Simulation summary

* Sr4AgPtPd6Al8 in I-42m: r2SCAN crystal density 6.176 g/cm³, mean nearest-neighbour (NN) spacing 2.696 Å, mean separation ⟨d⟩ between platinum and its 4 closest neighbors 2.480 Å, mean separation ⟨d⟩ between silver and its 4 closest neighbors 2.628 Å
* BaSrGeAs2 in P2_1: r2SCAN crystal density 4.959 g/cm³, mean nearest-neighbour (NN) spacing 2.717 Å, lattice constant a 7.570 Å, length of lattice vector b 9.537 Å, c-axis length 8.633 Å, interaxial angle β in the conventional cell 105.9 °
* HfZr3Rh4Cu4Zn4 in I222: r2SCAN crystal density 9.504 g/cm³, mean nearest-neighbour (NN) spacing 2.733 Å, lattice constant a 5.669 Å, length of lattice vector b 7.503 Å, c-axis length 11.33 Å, mean separation ⟨d⟩ between hafnium and its 12 closest neighbors 2.763 Å
* Ba3SrLa4N4Se4 in P1: r2SCAN crystal density 4.988 g/cm³, mean nearest-neighbour (NN) spacing 2.620 Å, lattice constant a 6.495 Å, length of lattice vector b 6.786 Å, c-axis length 10.78 Å, mean shortest distance from Ba to any other atom 2.830 Å
* WPt2Si3 in Pmc2_1: r2SCAN crystal density 12.34 g/cm³, mean nearest-neighbour (NN) spacing 2.439 Å, lattice constant a 3.503 Å, length of lattice vector b 9.191 Å, c-axis length 5.502 Å, mean separation ⟨d⟩ between tungsten and its 10 closest neighbors 2.672 Å
* YAgTeS in Cmm2: r2SCAN crystal density 5.818 g/cm³, mean nearest-neighbour (NN) spacing 2.775 Å, lattice constant a 9.034 Å, length of lattice vector b 10.59 Å, c-axis length 4.253 Å, mean separation ⟨d⟩ between sulfur and its 5 closest neighbors 2.766 Å
* Ti4Tl3InSn4 in Cm: r2SCAN crystal density 8.954 g/cm³, mean nearest-neighbour (NN) spacing 2.920 Å, lattice constant a 8.264 Å, length of lattice vector b 8.237 Å, c-axis length 7.870 Å, interaxial angle β in the conventional cell 105.1 °
* ordered Sn0.6Si0.1Ge0.3 in Imm2: r2SCAN crystal density 5.400 g/cm³, mean nearest-neighbour (NN) spacing 2.601 Å, lattice constant a 4.364 Å, length of lattice vector b 21.96 Å, c-axis length 6.150 Å, mean separation ⟨d⟩ between silicon and its 4 closest neighbors 2.479 Å
* Sc3InCr2O12 in Amm2: r2SCAN crystal density 4.253 g/cm³, mean nearest-neighbour (NN) spacing 1.867 Å, lattice constant a 5.499 Å, length of lattice vector b 5.477 Å, c-axis length 14.15 Å, mean separation ⟨d⟩ between indium and its 6 closest neighbors 2.181 Å
* LaYSc8Ni10 in I4/mmm: r2SCAN crystal density 5.911 g/cm³, mean nearest-neighbour (NN) spacing 2.729 Å, lattice constant a 4.534 Å, c-axis length 32.10 Å, mean separation ⟨d⟩ between yttrium and its 14 closest neighbors 3.118 Å, mean separation ⟨d⟩ between lanthanum and its 14 closest neighbors 3.122 Å